[DFT (PBEsol)] CuAgHf2 [P4mm]: bulk modulus = 135 GPa